{"formula": "monoclinic Ba1 O12 Sr3 Zr4", "sg": "Pm", "xc": "r²SCAN", "dE_g/dP [meV/GPa]": 19.2, "calculated change in band gap per unit volumetric strain [eV]": -3.03, "bulk modulus B [GPa]": 158}
{"formula": "Ca3Ge2P4", "sg": "P21/c", "xc": "r²SCAN", "dE_g/dP [meV/GPa]": -40.0, "calculated change in band gap per unit volumetric strain [eV]": 2.32, "calculated aV (lowest direct gap) [eV]": 2.33, "bulk modulus B [GPa]": 57.9}
{"formula": "orthorhombic holmium sesquisulfide (Ho2S3)", "sg": "Pnma", "xc": "r²SCAN", "remark": "4f levels left out", "dE_g/dP [meV/GPa]": -40.8, "calculated change in band gap per unit volumetric strain [eV]": 3.52, "calculated aV (lowest direct gap) [eV]": 3.52, "bulk modulus B [GPa]": 86.3}
{"formula": "BaSb", "sg": "P-62m", "xc": "r²SCAN+rVV10", "dE_g/dP [meV/GPa]": 5.8, "calculated change in band gap per unit volumetric strain [eV]": -0.18, "calculated aV (lowest direct gap) [eV]": 0.23, "bulk modulus B [GPa]": 31.3}
{"formula": "MgSb", "sg": "Pbca", "xc": "r²SCAN+rVV10", "dE_g/dP [meV/GPa]": -20.3, "calculated change in band gap per unit volumetric strain [eV]": 0.92, "calculated aV (lowest direct gap) [eV]": 0.82, "bulk modulus B [GPa]": 45.3}
{"formula": "LaRh(BO3)2", "sg": "R-3", "xc": "r²SCAN", "dE_g/dP [meV/GPa]": 13.5, "calculated change in band gap per unit volumetric strain [eV]": -2.13, "calculated aV (lowest direct gap) [eV]": -2.37, "bulk modulus B [GPa]": 157}
{"formula": "orthorhombic Cu2 K1 Nb1 Se4", "sg": "Ama2", "xc": "r²SCAN+rVV10", "dE_g/dP [meV/GPa]": -34.1, "calculated change in band gap per unit volumetric strain [eV]": 0.90, "calculated aV (lowest direct gap) [eV]": 0.71, "bulk modulus B [GPa]": 26.3}
{"formula": "trigonal Ca1 Mg2 S3", "sg": "P-3m1", "xc": "r²SCAN", "dE_g/dP [meV/GPa]": -30.5, "calculated change in band gap per unit volumetric strain [eV]": 2.21, "calculated aV (lowest direct gap) [eV]": 1.24, "bulk modulus B [GPa]": 72.7}